We ran DD-PBE0 on HSE06 geometries on a technetium-for-gallium substitution in wurtzite gallium nitride in P6$_3$mc (charge +1, spin 1/2, about Cs symmetry, nucleus: Ga with 4 N at 1.94 to 1.97 Å, 3.28 Å from the atom with the most spin, mean of 2 alike) and found that its C_Q(⁶⁹Ga) is 6.96 MHz and its atomic spin population (Voronoi partitioning) is 0.003 electrons.